Calculated properties

[r2SCAN+rVV10] Si(100)(2×1) with two F atoms per dimer (one on each Si), etch step (*Si)2(*SiF)SiF + CF3(g) → (*Si)(*SiF)SiF(CF3) + *Si• (CF3• breaking the Si-Si back bond), supercell cross-section 1.18 nm²: transition-state shift in the cell's outward dipole moment, referenced to the surface before the step = 0.04 e Å, Hirshfeld atomic charge q(C) of the reacting atom at the TS = 0.24 e, dipole change Δμ per cell along the outward surface normal (adsorbed-product state minus starting surface) = -0.09 e Å
[r²SCAN] GeTe [R3m, no. 160], polar rhombohedral structure, in compression along [0001], other stresses relaxed (remark: past the first instability in r2SCAN): lowest phonon frequency at 8% compressive strain (small-supercell wavevectors, translational modes excluded, negative if imaginary) = 0.31 THz, lowest phonon frequency at 12% compressive strain (small-supercell wavevectors, translational modes excluded, negative if imaginary) = -2.58 THz, lowest phonon frequency at 20% compressive strain (small-supercell wavevectors, translational modes excluded, negative if imaginary) = -3.20 THz, lowest phonon frequency at 30% compressive strain (small-supercell wavevectors, translational modes excluded, negative if imaginary) = -3.32 THz
[DLPNO-CCSD(T)/CBS//B3LYP-D4 plus ωB97M-V/SMD solvation] NH2OH + SiH(SiH3)(OSiH3)2 → Si(ONH2)(SiH3)(OSiH3)2 + H2 (in water), undissociated solutes at 1 mol L⁻¹ in pure water, no explicit solvent molecules (remark: checked against only a few measurements): free-energy change ΔG from reactants to products at 25 °C = -82.1 kJ/mol
[r²SCAN] H-decorated O vacancy near the interface of amorphous Hf0.5Zr0.5O2 on amorphous SiO2, 1.2 angstroms inside the Hf0.5Zr0.5O2 (amorphous) from interface 1 (remark: one site in one model; a nearby site is lower; a lower state of another sort isn't counted; a lower structure may be missing; the passivant doesn't stay bonded at the defect; includes a wider rearrangement of the stack; not checked against measurements): DFT reaction energy of passivation against H2 molecules, EF at mid-gap in amorphous Hf0.5Zr0.5O2 (negative values exothermic) = -0.76 eV
[HSE06] C dangling bond with three Si neighbors and an added S atom near the polar 4H-SiC/SiO2 interface, 0.9 Å deep in 4H-SiC, interface 2, C-face (000-1) 4H-SiC/SiO2 (remark: one site in one model; shallow levels aren't counted; a lower structure may be missing; its depth differs with its charge): favored charge state with the Fermi energy at the 4H-SiC VBM = 1 e, stable charge state for EF at the 4H-SiC conduction band minimum = -1 e
[DD-PBE0] H interstitial in amorphous In-Si-Zn-O (In:Si:Zn = 3:1:2), mean over sites, Fermi level at the conduction band minimum, against ½H2 (remark: a learned potential made the glass; not checked against measurements; some of its traps are shallow in r2SCAN, and may ionise in a larger cell): E^f (q = -1) = 0.01 eV
[r2SCAN+rVV10] α-cristobalite SiO2(101) with 4.9 single silanols per nm², band of the bend of CH bonded to two C and Hf (mixed with the C-C stretch of CH bonded to two C and Hf; the 2nd highest in wavenumber of 7 such; 2 modes per cell) at the reacting site after the step O-H* + Hf(MeCp)2Me(OMe) → O-Hf(MeCp)Me(OMe)* + MeCpH, 1.6 nm² cell (remark: not checked against measurements; the product may have lower forms): IR intensity per cell from the dynamic dipole normal to the surface = 0.1 km/mol
[r²SCAN] amorphous InZnO_x (In/Zn = 1/3), In atom (bonded to 6 O; 3.81 Å from the defect) at an O vacancy (charge 0; the missing O was bonded to 1 In and 3 Zn; nearest metals Zn at 1.6 Å, Zn at 1.8 Å, Zn at 1.8 Å, In at 2.6 Å and Zn at 3.1 Å) (remark: such values missed their lab check, which had only other elements; a learned potential made the glass): ¹¹⁵In nuclear quadrupole coupling constant (C_Q) = 198 MHz, ηQ = 0.44
[rev-vdW-DF2] bare monoclinic ZrO2(-111), band of the Hf-O stretch of O bonded to Hf and two Zr (mixed with the skeletal bend at Zr bonded to seven O; one mode per cell) at the reacting site after the step HfCl4 → HfCl3* + Cl*, 1.3 nm² cell (remark: such values missed their lab check in r2SCAN+rVV10; the product may have lower forms): harm. freq. = 659 cm^-1
[r²SCAN] amorphous InGaO_x (In/Ga = 1/2), In atom (bonded to 5 O; 3.00 Å from the defect) at an O vacancy (charge +2; the missing O was bonded to 2 In and 1 Ga; nearest metals Ga at 2.0 Å, In at 2.1 Å, In at 2.5 Å, In at 3.0 Å and In at 3.2 Å) (remark: such values missed their lab check, which had only other elements; a learned potential made the glass): ¹¹⁵In nuclear quadrupole coupling constant (C_Q) = -123 MHz, ηQ = 0.66
[rev-vdW-DF2] loss of one H atom from adsorbed CH3 to the Si/Ti-terminated Ti5Si3(0001) surface, leaving CH2* and H* (remark: this method missed its lab check; the program warned about an electronic state): Ea from the adsorbed reactant = 1.09 eV
[r2SCAN on HSE06 geometries] HfSiO4 [I41/amd], B on Si's site next to N on O's site, charge -1, spin 1/2, about Cs symmetry, nucleus: O with 1 Si at 1.62 Å and 2 Hf at 2.11 to 2.25 Å, 2.88 Å from the atom with the most spin, mean of 2 alike (remark: the sign means little, as η is near 1): nuclear quadrupole coupling constant of ¹⁷O = 2.30 MHz
[r²SCAN] amorphous InGaO_x (In/Ga = 3/1), In atom (bonded to 6 O; 3.60 Å from the defect) at an O vacancy (charge +2; the missing O was bonded to 2 In and 2 Ga; nearest metals Ga at 2.2 Å, Ga at 2.3 Å, In at 2.3 Å, In at 2.4 Å and Ga at 3.6 Å) (remark: such values missed their lab check, which had only other elements; a learned potential made the glass): ¹¹⁵In nuclear quadrupole coupling constant (C_Q) = 104 MHz, ηQ = 0.13
[B2GP-PLYP-D3(BJ)//ωB97X-D3(BJ)] the gas-phase dissociative ionization e⁻ + YCp2Br → YCpBr⁺ + Cp + 2 e⁻ (remark: not checked against measurements): thermochemical onset at 0 K = 10.30 eV
[rev-vdW-DF2] Ru(CH2CHCHCH2)(PhEt) adsorbed on Ru(0001) precovered with 5.0 O per nm², 1.59 nm² cell, PhEt: ethylbenzene (remark: a pose with a barely broken bond is lower; an adsorbed state may be short-lived): Bader net charge Q_ads = -0.12 e, work function change upon adsorption, ΔΦ = -1.20 eV, ω_max of the adsorbate (harmonic) = 3094 cm^-1
[LAK on r2SCAN geometries] non-crystalline In–Ga–Zn oxide with [In]:[Ga]:[Zn] = 3:1:2, O atom (bonded to 1 In, 2 Ga and 1 Zn; 2.39 Å from the defect) at an O vacancy with one H 2.8 Å away (charge -1; as H on metal; the missing O was bonded to 2 In, 1 Ga and 1 Zn; the metals nearest to the vacant site are In at 1.5 Å, In at 2.1 Å, Zn at 2.2 Å, Ga at 2.2 Å and Ga at 3.4 Å) (remark: such values missed their lab check; a learned potential made the glass; metals trap two of the electrons, and in HSE06 such forms are almost never as stable as charge +1; the sign means little, as η is near 1): oxygen-17 quadrupolar coupling C_Q = 2.42 MHz
[transition-state theory on PBEsol with r2SCAN+rVV10's prefactor] isolated Ni adatom at the A step of stepped Ag(111) (square microfacet) (remark: the same calculation in r2SCAN+rVV10 missed its lab check on barriers; functionals disagree on its spin): adatom jump rate per path on the terrace at 25 °C = 8.1e+10 s⁻¹
[DD-PBE0] H interstitial in amorphous In-Ga-Sn-O (In:Ga:Sn = 4:1:1), mean across sites (remark: a learned potential made the glass; not checked against measurements): Em,min for one proton hop to another O, q = +1 = 0.83 eV
[ωB97X-D3(BJ)] product complex (PC) for the ligand exchange WH(O)2Cl(g) + SiH4(g) → WH2(O)2(g) + SiH3Cl(g), 2S+1 = 1: Si-Cl internuclear distance for the bond formed in going from reactants to products = 2.11 Å, Mayer bond order of the Si–Cl bond formed in the reaction = 0.94
[HSE06 on r2SCAN geometries] non-crystalline In–Ga–Zn oxide with [In]:[Ga]:[Zn] = 1:2:1, Ga atom (neighbours O at 1.84, 1.85 and 1.91 Å; H at 1.64 Å; nearest metal Zn at 2.71 Å; 1.64 Å from the defect) at an O vacancy holding one H (charge +1; as H on metal; the missing O was bonded to 2 In and 1 Ga; nearest metals Ga at 1.9 Å, In at 2.3 Å, In at 2.3 Å, Zn at 3.0 Å and In at 3.7 Å) (remark: such values missed their lab check; a learned potential made the glass): nuclear quadrupole coupling constant C_Q of ⁷¹Ga = 16.1 MHz, ηQ = 0.56
[HSE06 on r2SCAN geometries] amorphous GaZnO_x (Ga/Zn = 2/1), O atom (bonded to 3 Ga and 1 Zn; to 2 Ga and 1 Zn without the defect; 3.07 Å from the defect) at an O vacancy holding one H (charge +1; as H on metal; the missing O was bonded to 2 Ga and 1 Zn; nearest metals Ga at 1.7 Å, Zn at 1.8 Å, Ga at 3.0 Å, Zn at 3.3 Å and Ga at 3.5 Å) (remark: such values missed their lab check; a learned potential made the glass): oxygen-17 quadrupolar coupling C_Q = 2.50 MHz
[optB88-vdW//rev-vdW-DF2] NH3 on the Al/Ru-terminated (110) surface of RuAl (remark: the same calculation in rev-vdW-DF2 missed its lab check on binding energies): G_ads (harmonic), 10 Pa, 200 °C = 0.07 eV, G_ads (harmonic), 10 Pa, 300 °C = 0.28 eV, G_ads (harmonic), 10 Pa, 400 °C = 0.49 eV
[HSE06 ΔSCF on r2SCAN+rVV10 geometries] pristine (0001) facet of β-phase Si3N4, C atom (bonded to 3 H and Pt; C-Pt 2.03 Å; one of 2 alike) of intact adsorbed Pt(MeCp)Me3, adsorption density 0.67 nm⁻² (remark: not checked against measurements; the surface is metastable, as it has a lower form; partly dissociated, with a bond stretched by over 18%; at best metastable, as a reacted form is lower): core-level C 1s binding-energy shift (relative to C bonded to 3 H and Pt in gaseous Pt(MeCp)Me3) = 0.05 eV
[optB86b-vdW on r2SCAN geometries] Ni3Si [Pm-3m, no. 221], indium diffusion via vacancies, In on an Ni site next to an Ni vacancy, the lowest-energy complex having In shifted to Si's site, μ limits set by elemental references or spontaneous vacancies, other phases excluded (remark: the same calculation in r2SCAN missed its lab check; an upper bound; diffusion in real samples may be far faster): activation energy of diffusion with equilibrium vacancies, Ni-rich = 2.21 eV, activation energy of diffusion with equilibrium vacancies, Si-rich = 1.60 eV
[optB88-vdW//rev-vdW-DF2] the reaction RhCl(CO)2* → RhCl(CO)* + CO* on Si-terminated MnP-type RhSi(011) (axes b < a < c) precovered with 7.6 Cl per nm², 1.58 nm² cell (remark: the same calculation in rev-vdW-DF2 missed its lab check on clean surfaces' barriers; the layer rearranges into a higher form than its reference, and a lower one may exist; any barrier to entering the layer is left out): ETS relative to the gas-phase reactant = -1.38 eV
[LC-ωPBE-D3(BJ)/SMD//B3LYP-D4] aqueous cleavage of the Si-O bond of Si-OH at a corner of the cube Si8O12, whose other corners bear H (a cluster model of SiO2) by water, associative reaction in pure water with 3 more waters included explicitly (remark: this method missed its lab check; the change with temperature is unreliable): lg(k/s⁻¹) per bond from Eyring theory in pure H2O at 80 °C = -2.5, lg(k/s⁻¹) per bond from Eyring theory in pure H2O at 160 °C = -1.5
[LDA] La-substituted polar orthorhombic HfO2 with La on 6.25% of cation sites and 1.56% of the O sites vacant to compensate it, on a (111) polar-phase template at -2% epitaxial strain, in its own energetically favored orientation, one Hf30La2O63 quasirandom configuration (remark: not checked against measurements): energy relative to the polar o-phase (Pca2_1) film = 0.2 meV per formula unit
[rev-vdW-DF2] hydroxylated hexagonal La2O3(0001) surface with 10.0 OH/nm², band of the O-H stretch of weakly hydrogen-bonded OH bonded to three La (the higher in wavenumber of 2 such; 2 modes per cell) at the reacting site after the step O-H* + HfCl4 → O-HfCl3* + HCl, supercell cross-section 1.2 nm² (remark: such values missed their lab check in r2SCAN+rVV10; one of several forms of this termination; the product may have lower forms): intensity-weighted band center in the harmonic approximation = 3630 cm^-1
[RPBE//rev-vdW-DF2] Rh(acac)(cod) adsorbed on Rh(111) precovered with 7.6 O per nm², 1.57 nm² cell, acac: acetylacetonate, cod: 1,5-cyclooctadiene (remark: the same calculation in rev-vdW-DF2 missed its lab check on clean surfaces; the layer rearranges into a higher form than its reference, and a lower one may exist; the layer has a lower arrangement that the search missed; the search may have missed a lower arrangement of the layer): chemisorption or physisorption energy (negative if bound) = 1.23 eV, adsorption energy difference from the bare surface (positive if weaker) = 0.72 eV
[LAK on r2SCAN geometries] non-crystalline In–Ga–Zn oxide with [In]:[Ga]:[Zn] = 3:1:1, O vacancy holding one H (charge 0; as H on metal; the missing O was bonded to 2 In and 2 Zn; nearest metals Zn at 1.8 Å, In at 2.1 Å, Zn at 2.5 Å, In at 2.5 Å and Zn at 3.7 Å) (remark: not checked against measurements; a learned potential made the glass; it may ionize in a larger cell; this form is never the stable one in HSE06): rms width of the whole ESR spectrum from In, Ga and H hyperfine coupling = 155.2 mT, standard deviation of the full EPR spectrum due to In, Ga and H hyperfine splittings excluding the largest-contributing nucleus = 21.5 mT, effective fraction of the ~170-atom cell over which the spin is delocalised (participation ratio) = 0.025
[r²SCAN] Ir on Hf's site in amorphous Hf41Si11N48, mean over sites (remark: not checked against measurements; a learned potential made the glass; some hops don't start from their lowest state; only 1 site gave a value; sites were chosen for an easy hop of the host's atom): binding energy to a neighboring Hf vacancy (positive = attractive) = -0.42 eV, activation energy offset from hafnium self-diffusion by vacancy hopping (migration energy difference minus vacancy binding energy) = -0.18 eV
[LAK on r2SCAN geometries] amorphous In-Ga oxide (In:Ga = 2:1), O atom (bonded to 2 In and 1 Ga; 3.71 Å from the defect) at interstitial H (charge -1; as a hydroxyl; nearest metals Ga at 2.4 Å, In at 2.5 Å, In at 2.7 Å, In at 2.7 Å and In at 2.8 Å) (remark: such values missed their lab check; a learned potential made the glass; metals trap two of the electrons, and in HSE06 such forms are almost never as stable as charge +1): oxygen-17 quadrupolar coupling C_Q = -4.12 MHz